First-principles data

[CHGNet 0.3.0 (machine-learned potential)] CdLi (space group Pm-3m), under 1 GPa: mean atomic volume = 18.0 Å^3/atom
[GFN1-xTB (tight binding)] PbSi5N8 (space group Pm): mean atomic volume = 12.3 Å^3/atom